Computed values

According to r2SCAN+rVV10, cubic Cl6 Cs2 Lu1 Rb1 in #225 has a cell volume per atom of 35.1 Å³/atom.